K2BrCl8 (P-1, triclinic) / HSE06 / computed band gap 0.91 eV
yttrium sulfate hydroxide (P21/c, monoclinic) / HSE06 / computed band gap 7.56 eV